Simulation summary

We ran MACE-MPA-0 (machine-learned potential) on ordered Cd0.5Mg0.5SnO3 in R3, rhombohedral ((11-20) in-plane biaxial strain of -1.2%) and found that its ΔE vs. the undeformed cell is 2.576 meV/atom and its average in-plane stress (tensile positive) is -2.801 GPa.

We ran GFN1-xTB (tight binding) on ruthenium cobalt silicide (RuCo3Si8) in Cmmm, orthorhombic ((001) in-plane biaxial strain of -0.75%) and found that its ΔE vs. the undeformed cell is 0.924 meV/atom and its average in-plane stress (tensile positive) is -1.373 GPa.

We ran MACE-MPA-0 (machine-learned potential) on CrTi6C4Al in P-6m2, hexagonal ((0001) in-plane biaxial strain of +0.5%) and found that its ΔE vs. the undeformed cell is 0.775 meV/atom and its average in-plane stress (tensile positive) is 1.966 GPa.

We ran Tersoff (force field) on hexagonal-diamond germanium (uniaxial [11-20] strain of -0.75%) and found that its ΔE vs. the undeformed cell is 0.587 meV/atom and its uniaxial tensile stress (negative in compression) is -1.093 GPa.

We ran PBE+D3(BJ) on Sn2S3Se in Cm (-0.75% biaxial strain in the (100) plane) and found that its ΔE vs. the undeformed cell is 1.136 meV/atom and its average in-plane stress (tensile positive) is -1.055 GPa.

When SrFeO2 in P4/mmm (+1.6% biaxial strain in the (001) plane) is calculated with PET-OMat-S (machine-learned potential), the ΔE vs. the undeformed cell is 6.742 meV/atom and the average in-plane stress (tensile positive) is 4.659 GPa.

When manganese zinc oxide (MnZnO2) in P3m1, trigonal (uniaxial [1-100] strain of -0.8%) is calculated with rigid-ion Morse (force field) (remark: not the ground state), the ΔE vs. the undeformed cell is 0.186 meV/atom and the uniaxial tensile stress (negative in compression) is -0.587 GPa.

When vanadium gallium silicide (V6GaSi) in Pm-3, cubic ((001) in-plane biaxial strain of +3%) is calculated with PBE (remark: doubtful), the ΔE vs. the undeformed cell is 17.59 meV/atom.

When Ti2Ta2NbVC6 in Amm2, orthorhombic (-4.5% strain along [001], no Poisson relaxation) is calculated with CHGNet 0.3.0 (machine-learned potential), the ΔE vs. the undeformed cell is 29.59 meV/atom and the uniaxial tensile stress (negative in compression) is -22.19 GPa.

We ran rev-vdW-DF2 on MoSeTe in P3m1, trigonal ((0001) in-plane biaxial strain of +1.5%) and found that its ΔE vs. the undeformed cell is 5.264 meV/atom and its average in-plane stress (tensile positive) is 2.471 GPa.

When ordered In0.5Ga1.5O3 in Cm, monoclinic ((001) in-plane biaxial strain of +1.5%) is calculated with GFN1-xTB (tight binding), the ΔE vs. the undeformed cell is 3.828 meV/atom and the average in-plane stress (tensile positive) is 3.373 GPa.

When ordered MoS1.25Se0.25Te0.5 in Cm, monoclinic (under biaxial strain of +1.5% in the (100) plane, other dimensions fixed) is calculated with rev-vdW-DF2, the ΔE vs. the undeformed cell is 5.880 meV/atom and the average in-plane stress (tensile positive) is 3.139 GPa.

When aluminum gallium arsenide (Al2GaAs3) in I-4m2, tetragonal ((110) in-plane biaxial strain of +3%) is calculated with GFN1-xTB (tight binding), the ΔE vs. the undeformed cell is 9.191 meV/atom and the average in-plane stress (tensile positive) is 2.085 GPa.

We ran EAM (force field) on intermetallic Ti3W9Al4 in C2, monoclinic (under biaxial strain of +1.6% in the (001) plane, other dimensions fixed) and found that its ΔE vs. the undeformed cell is 15.04 meV/atom and its average in-plane stress (tensile positive) is 8.574 GPa.

We ran r2SCAN on ordered PbZr0.5Ti0.5O3 in Pmm2, orthorhombic ((010) in-plane biaxial strain of +1.5%) and found that its ΔE vs. the undeformed cell is 2.983 meV/atom and its average in-plane stress (tensile positive) is 2.632 GPa.

When intermetallic TiWCo6 in P4/mmm, tetragonal ((001) in-plane biaxial strain of +0.75%) is calculated with EAM (force field), the ΔE vs. the undeformed cell is 0.119 meV/atom and the average in-plane stress (tensile positive) is 0.168 GPa.

We ran PET-OMat-S (machine-learned potential) on tantalum molybdenum carbide (TaMoC2) in R-3m, rhombohedral ((10-10) in-plane biaxial strain of +3.6%) and found that its ΔE vs. the undeformed cell is 45.54 meV/atom and its average in-plane stress (tensile positive) is 17.84 GPa.

We ran r2SCAN on zirconium tantalum tungsten silicide (ZrTaW2Si8) in C222, orthorhombic (uniaxial [100] strain of -2%) (remark: doubtful: it includes the strain energy of another functional's geometry) and found that its ΔE vs. the undeformed cell is 7.194 meV/atom.

We ran PBEsol on 2H-Si0.5Ge0.5 (under biaxial strain of +2.4% in the (11-20) plane, other dimensions fixed) and found that its ΔE vs. the undeformed cell is 15.09 meV/atom and its average in-plane stress (tensile positive) is 4.479 GPa.

When akimotoite (MgSiO3) in R-3 (+2% uniaxial strain along [0001], other dimensions held) is calculated with PET-OMat-S (machine-learned potential), the ΔE vs. the undeformed cell is 3.680 meV/atom and the uniaxial tensile stress (negative in compression) is 6.336 GPa.

We ran PET-OMAD-S (machine-learned potential) on TlO4Cl in F-43m (+3% biaxial strain in the (001) plane, other dimensions held) and found that its ΔE vs. the undeformed cell is 3.334 meV/atom and its average in-plane stress (tensile positive) is 0.844 GPa.

When YScTa2O8 in P2 (+1.6% uniaxial strain along [010], other dimensions held) is calculated with MACE-MPA-0 (machine-learned potential), the ΔE vs. the undeformed cell is 1.938 meV/atom and the uniaxial tensile stress (negative in compression) is 3.082 GPa.

We ran SevenNet-l3i5 (machine-learned potential) on tantalum(III) nitride in P63/mmc, hexagonal ((11-20) in-plane biaxial strain of -1%) and found that its ΔE vs. the undeformed cell is 3.739 meV/atom and its average in-plane stress (tensile positive) is -5.520 GPa.

When MgS in P63mc (+3% biaxial strain in the (0001) plane, other dimensions held) is calculated with PET-MAD-S 1.6 (machine-learned potential), the ΔE vs. the undeformed cell is 16.51 meV/atom and the average in-plane stress (tensile positive) is 3.674 GPa.

We ran MACE-MPA-0 (machine-learned potential) on VHf2NbC4 in Pmmm (-2% biaxial strain in the (001) plane) and found that its ΔE vs. the undeformed cell is 17.07 meV/atom and its average in-plane stress (tensile positive) is -12.29 GPa.

When cubic strontium titanium oxide in Pm-3m, cubic (sheared by +0.75% between the [110] and [001] axes) is calculated with PBEsol, the ΔE vs. the undeformed cell is 0.218 meV/atom and the shear stress is 0.855 GPa.

We ran EAM (force field) on Co2NiCu in Pmm2 (-1.2% biaxial strain in the (001) plane) and found that its ΔE vs. the undeformed cell is 2.839 meV/atom and its average in-plane stress (tensile positive) is -3.422 GPa.

We ran PBEsol on copper indium aluminum oxide (Cu3In2AlO6) in P-3m1, trigonal ((10-10) in-plane biaxial strain of -0.5%) and found that its ΔE vs. the undeformed cell is 0.667 meV/atom and its average in-plane stress (tensile positive) is -1.535 GPa.

We ran PET-OMAD-S+D3(BJ) (machine-learned potential) on Ga2B3P5 in Imm2, orthorhombic (+2.4% strain along [001], no Poisson relaxation) and found that its ΔE vs. the undeformed cell is 5.963 meV/atom and its uniaxial tensile stress (negative in compression) is 5.601 GPa.

We ran SevenNet-0 (machine-learned potential) on lead lanthanum scandium oxide (PbLaScO4) in I4mm, tetragonal (uniaxial [001] strain of +1.5%) and found that its ΔE vs. the undeformed cell is 0.245 meV/atom and its uniaxial tensile stress (negative in compression) is 0.345 GPa.

We ran PBEsol on ordered Ge0.5Si2.5N4 in Pm, monoclinic (under biaxial strain of +2% in the (001) plane, other dimensions fixed) (remark: doubtful) and found that its ΔE vs. the undeformed cell is 14.05 meV/atom.

We ran LDA on HfSiC2 in Cm, monoclinic ((001) in-plane biaxial strain of -1%) and found that its ΔE vs. the undeformed cell is 3.215 meV/atom and its average in-plane stress (tensile positive) is -4.479 GPa.